First-principles data

According to vdW-DF-cx, substitutional platinum on the nickel site in cubic Laves phase HfNi$_2$ (1/16 substitution) has a density of electronic states g(E) within roughly 0.4 eV on either side of the Fermi level of 0.761 states/eV per atom. According to SCAN, substitutional nitrogen on the carbon site (next to 3 Ti and 3 V) in Ti$_3$VAl$_2$C$_2$ (No. 156) (dopant: N, 25%) has a density of electronic states g(E) within roughly 0.4 eV on either side of the Fermi level of 0.438 states/eV per atom. At the rev-vdW-DF2 level, the neutral zirconium vacancy (next to 3 C and 3 N) in HfZr$_2$CN$_2$ (No. 156) (cell size N$_{atoms}$ = 24) shows a density of electronic states g(E) within roughly 0.4 eV on either side of the Fermi level of 0.175 states/eV per atom. At the DFT (LDA) level, a neutral Al interstitial in Ti4InAlN2 (P-6m2) (32-atom cell) shows a density of electronic states g(E) within roughly 0.4 eV on either side of the Fermi level of 0.516 states/eV per atom. At the PBE+SOC level, ordered PtGe$_{0.125}$Si$_{0.875}$ (No. 6) shows a density of electronic states g(E) within roughly 0.4 eV on either side of the Fermi level of 0.267 states/eV per atom. According to DFT-r2SCAN, substitutional sulfur on the nitrogen site in θ-TaN (1/18 substitution) has a density of electronic states g(E) within roughly 0.4 eV on either side of the Fermi level of 0.074 states/eV per atom. At the DFT-PBEsol level, the neutral ruthenium vacancy in HfRu (No. 65) (32-atom supercell at -2% (110) epitaxial strain) shows a density of electronic states g(E) within roughly 0.4 eV on either side of the Fermi level of 0.305 states/eV per atom. According to DFT-PBEsol, a neutral O interstitial in IrO2 (P42/mnm) (24-atom cell) has a density of electronic states g(E) within roughly 0.4 eV on either side of the Fermi level of 0.450 states/eV per atom. According to DFT-r2SCAN, Mo$_2$ZrTi$_2$N$_5$ (No. 12) has a density of electronic states g(E) within roughly 0.4 eV on either side of the Fermi level of 0.414 states/eV per atom. At the r2SCAN+rVV10 level, Ni substituting for V in VWN2 (Imm2) (1 in 8) shows a density of electronic states g(E) within roughly 0.4 eV on either side of the Fermi level of 0.394 states/eV per atom. At the SCAN level, neutral antisite aluminum on the magnesium sublattice in MgAl$_2$ (No. 227) (cell size N$_{atoms}$ = 48) shows a density of electronic states g(E) within roughly 0.4 eV on either side of the Fermi level of 0.370 states/eV per atom. According to DFT-PBEsol, substitutional bromine on the tellurium site (7-fold site) in Rh$_3$Te$_2$ (No. 63) (dopant: Br, 8.33%) has a density of electronic states g(E) within roughly 0.4 eV on either side of the Fermi level of 0.666 states/eV per atom. According to DFT-PBEsol, the neutral zirconium vacancy in Zr$_2$CS MAX phase (cell size N$_{atoms}$ = 32) has a density of electronic states g(E) within roughly 0.4 eV on either side of the Fermi level of 0.261 states/eV per atom. According to DFT-PBE, NbWS$_2$Se$_2$ (No. 187) has a density of electronic states g(E) within roughly 0.4 eV on either side of the Fermi level of 0.397 states/eV per atom. At the DFT-PBEsol level, MnFeCo$_3$Ni$_3$ (No. 166) shows a density of electronic states g(E) within roughly 0.4 eV on either side of the Fermi level of 1.108 states/eV per atom, a spin polarisation in the vicinity of the Fermi level of -24.72 % and a maximum local spin moment of 2.786 μ_B. At the DFT-PBE level, substitutional copper on the cobalt site (6-fold site) in Co$_2$PdNiGe$_4$ (No. 6) (dopant: Cu, 12.5%) shows a density of electronic states g(E) within roughly 0.4 eV on either side of the Fermi level of 0.363 states/eV per atom. According to DFT (LDA), the neutral rhodium vacancy in Rh$_3$Al (No. 194) (cell size N$_{atoms}$ = 24) has a density of electronic states g(E) within roughly 0.4 eV on either side of the Fermi level of 1.058 states/eV per atom. According to DFT-r2SCAN, HfZr$_2$N$_3$ (No. 164) has a density of electronic states g(E) within roughly 0.4 eV on either side of the Fermi level of 0.254 states/eV per atom. According to optB88-vdW, a neutral Mo-on-Nb antisite in NbMoS4 (P-6m2) (24-atom cell) (remark: doubtful) has a density of electronic states g(E) within roughly 0.4 eV on either side of the Fermi level of 0.307 states/eV per atom. At the DFT (LDA) level, HfZrAl (No. 46) shows a density of electronic states g(E) within roughly 0.4 eV on either side of the Fermi level of 1.006 states/eV per atom. At the DFT (LDA) level, NbWMoReS8 (Pmm2) shows a density of electronic states g(E) within roughly 0.4 eV on either side of the Fermi level of 0.399 states/eV per atom. According to DFT-r2SCAN, WV$_3$O$_8$ (No. 25) has a density of electronic states g(E) within roughly 0.4 eV on either side of the Fermi level of 0.293 states/eV per atom, a spin polarisation in the vicinity of the Fermi level of 60.67 % and a maximum local spin moment of 1.538 μ_B. According to DFT-PBEsol, SnPb$_3$Ge$_4$Si$_4$ (No. 8) has a density of electronic states g(E) within roughly 0.4 eV on either side of the Fermi level of 0.101 states/eV per atom and a mixing energy relative to SnGeSi and PbGeSi in the Cm structure of 9.313 meV atom⁻¹. At the WC level, δ-TiH2 (Fm-3m) shows a density of electronic states g(E) within roughly 0.4 eV on either side of the Fermi level of 0.469 states/eV per atom.